Calculated properties

## KAsSeS (space group Cc)
r2SCAN+rVV10 results
average volume of potassium atoms by Bader partitioning: 21.4 Å³
average volume of arsenic atoms by Bader partitioning: 25.6 Å³
average volume of selenium atoms by Bader partitioning: 35.1 Å³
average volume of sulfur atoms by Bader partitioning: 34.4 Å³

## CuSnTeO6 (space group C2/c)
r2SCAN+U results
average volume of copper atoms by Bader partitioning: 10.2 Å³
average volume of tin atoms by Bader partitioning: 10.0 Å³
average volume of tellurium atoms by Bader partitioning: 8.5 Å³
average volume of oxygen atoms by Bader partitioning: 12.9 Å³

## Sc2PdZn5 (space group Cmcm)
DFT (r2SCAN) results
average volume of scandium atoms by Bader partitioning: 11.6 Å³
average volume of palladium atoms by Bader partitioning: 24.5 Å³
average volume of zinc atoms by Bader partitioning: 17.2 Å³

## Ag2Ga5 (space group C2/m)
DFT (r2SCAN) results
average volume of silver atoms by Bader partitioning: 19.1 Å³
average volume of gallium atoms by Bader partitioning: 17.2 Å³

## VIrGe (space group F-43m)
DFT (r2SCAN) results
average volume of vanadium atoms by Bader partitioning: 10.3 Å³
average volume of iridium atoms by Bader partitioning: 22.5 Å³
average volume of germanium atoms by Bader partitioning: 15.9 Å³

## YCuZn3 (space group Cmcm)
DFT (r2SCAN) results
average volume of yttrium atoms by Bader partitioning: 16.2 Å³
average volume of copper atoms by Bader partitioning: 17.9 Å³
average volume of zinc atoms by Bader partitioning: 17.2 Å³

## Sc3PuS6 (space group P21/m)
DFT (r2SCAN) results
average volume of scandium atoms by Bader partitioning: 10.2 Å³
average volume of plutonium atoms by Bader partitioning: 19.3 Å³
average volume of sulfur atoms by Bader partitioning: 26.0 Å³

## Y3PdGa3 (space group C2/m)
DFT (r2SCAN) results
average volume of yttrium atoms by Bader partitioning: 17.2 Å³
average volume of palladium atoms by Bader partitioning: 25.0 Å³
average volume of gallium atoms by Bader partitioning: 26.2 Å³